DFT results

Q: What does HSE give for TlHgCl₃ (space group Pnma, No. 62)?
A: The electronic permittivity is 4.06, the refractive index is 2.02, the birefringence is 0.098, the reflectance below the gap is 0.113 and the electronic polarisability is 16.2 Å³ per formula unit.

Task: estimate the HSE result for LaCoF₅ (space group C2/c, No. 15).
Answer: electronic permittivity 2.19, refractive index 1.48, birefringence 0.024, reflectance below the gap 0.037 and electronic polarisability 7.77 Å³ per formula unit

Task: estimate the r²SCAN result for Li₂HfO₃ (space group C2/c, No. 15).
Answer: electronic permittivity 3.72, ionic permittivity 24.8, refractive index 1.93, birefringence 0.127, reflectance below the gap 0.100 and electronic polarisability 6.76 Å³ per formula unit

Task: estimate the r2SCAN and r2SCAN+rVV10 result for CsCl-type BaSe.
Answer: electronic permittivity 6.16, ionic permittivity 17.6, refractive index 2.48, birefringence 0.000, reflectance below the gap 0.181 and electronic polarisability 9.32 Å³ per formula unit
As measured, BaSe (B1, Fm-3m) has a refractive index of 2.268 (at 589 nm). As measured, BaSe (rock-salt, Fm-3m) has an electronic permittivity of 4.9.

Task: estimate the r2SCAN and r2SCAN+rVV10 result for Ag₂HgI₄ (space group P4̄2m, No. 111).
Answer: electronic permittivity 5.20, ionic permittivity 3.76, refractive index 2.28, birefringence 0.026, reflectance below the gap 0.152 and electronic polarisability 35.7 Å³ per formula unit

Q: What does r²SCAN give for Na₂Mo₃Te₃O₁₆ (space group C2, No. 5)?
A: The electronic permittivity is 4.19, the refractive index is 2.05, the birefringence is 0.109, the reflectance below the gap is 0.118, the electronic polarisability is 41.5 Å³ per formula unit and the highest polar longitudinal frequency is 956 cm-1.

Task: estimate the HSE result for Mg₃SeS₂ (space group Cc, No. 9).
Answer: electronic permittivity 3.89, refractive index 1.97, birefringence 0.003, reflectance below the gap 0.107 and electronic polarisability 16.7 Å³ per formula unit

Task: estimate the r²SCAN result for YCu₃S₃ (space group P3̄1m, No. 162).
Answer: electronic permittivity 8.84, ionic permittivity 6.29, refractive index 2.97, birefringence 0.171, reflectance below the gap 0.247 and electronic polarisability 21.1 Å³ per formula unit

Q: What does HSE give for thortveitite-type Ca₂As₂O₇?
A: The electronic permittivity is 2.77, the refractive index is 1.67, the birefringence is 0.038, the reflectance below the gap is 0.062 and the electronic polarisability is 14.0 Å³ per formula unit.

Q: What does HSE give for BaYBSe₄ (space group P2₁/m, No. 11)?
A: The electronic permittivity is 6.03, the refractive index is 2.46, the birefringence is 0.115, the reflectance below the gap is 0.177 and the electronic polarisability is 26.1 Å³ per formula unit.

Task: estimate the HSE result for GdAl₂₂O₃₄ (space group P1̄, No. 2).
Answer: electronic permittivity 2.92, refractive index 1.71, birefringence 0.146, reflectance below the gap 0.069 and electronic polarisability 56.8 Å³ per formula unit

Task: estimate the HSE result for Bi₂GeO₅ (space group C2/c, No. 15).
Answer: electronic permittivity 4.53, refractive index 2.13, birefringence 0.057, reflectance below the gap 0.130 and electronic polarisability 16.3 Å³ per formula unit

Q: What does PBEsol+U give for BaPaO₃ (space group Pm3̄m, No. 221) (remark: has imaginary modes)?
A: The electronic permittivity is 4.57, the refractive index is 2.14, the birefringence is 0.000, the reflectance below the gap is 0.132, the electronic polarisability is 11.8 Å³ per formula unit and the highest polar longitudinal frequency is 646 cm-1.

Task: estimate the HSE result for Sr₃As₂ (space group Pnma, No. 62).
Answer: electronic permittivity 7.44, refractive index 2.73, birefringence 0.043, reflectance below the gap 0.215 and electronic polarisability 25.8 Å³ per formula unit

Q: What does r2SCAN+U+rVV10 and HSE06 give for Ni(NO₃)₂·2H₂O (space group P2₁/c, No. 14)?
A: The electronic permittivity is 2.58, the ionic permittivity is 2.35, the refractive index is 1.60, the birefringence is 0.157, the reflectance below the gap is 0.054 and the electronic polarisability is 11.2 Å³ per formula unit.

Task: estimate the r2SCAN+rVV10 and HSE06 result for ZnMnGa₄Se₈ (space group P4̄, No. 81).
Answer: electronic permittivity 6.40, ionic permittivity 2.88, refractive index 2.53, birefringence 0.028, reflectance below the gap 0.188 and electronic polarisability 51.9 Å³ per formula unit

Task: estimate the HSE result for Cd₃ZnS₄ (space group P4̄3m, No. 215).
Answer: electronic permittivity 5.17, refractive index 2.27, birefringence 0.000, reflectance below the gap 0.151 and electronic polarisability 26.4 Å³ per formula unit

Task: estimate the HSE result for AlB₁₂C₂ (space group Cm, No. 8).
Answer: electronic permittivity 12.2, refractive index 3.50, birefringence 0.697, reflectance below the gap 0.308 and electronic polarisability 21.7 Å³ per formula unit

Q: What does r²SCAN give for Zn₃InAlO₆ (space group R3m, No. 160)?
A: The electronic permittivity is 3.86, the ionic permittivity is 5.66, the refractive index is 1.96, the birefringence is 0.022, the reflectance below the gap is 0.106 and the electronic polarisability is 14.7 Å³ per formula unit.

Task: estimate the r2SCAN and r2SCAN+rVV10 result for SiSeS (space group C2/m, No. 12).
Answer: electronic permittivity 4.34, ionic permittivity 1.18, refractive index 2.08, birefringence 0.451, reflectance below the gap 0.123 and electronic polarisability 9.91 Å³ per formula unit

Q: What does r²SCAN give for BaSrTa₂O₇ (space group Immm, No. 71)?
A: The electronic permittivity is 4.28, the ionic permittivity is 43.4, the refractive index is 2.07, the birefringence is 0.073, the reflectance below the gap is 0.121 and the electronic polarisability is 19.8 Å³ per formula unit.

Task: estimate the HSE result for Sr₃Hf₂O₇ (space group Ccce, No. 68).
Answer: electronic permittivity 3.71, refractive index 1.93, birefringence 0.016, reflectance below the gap 0.100 and electronic polarisability 19.8 Å³ per formula unit

Q: What does r2SCAN+U and HSE06 give for Pb₂CoWO₆ (space group C2/m, No. 12)?
A: The electronic permittivity is 6.00, the refractive index is 2.45, the birefringence is 0.066, the reflectance below the gap is 0.177, the electronic polarisability is 19.1 Å³ per formula unit and the highest polar longitudinal frequency is 694 cm-1.

Task: estimate the r2SCAN and r2SCAN+rVV10 result for Mg3In2Se6 (space group R3).
Answer: electronic permittivity 5.33, ionic permittivity 3.13, refractive index 2.31, birefringence 0.010, reflectance below the gap 0.156 and electronic polarisability 42.9 Å³ per formula unit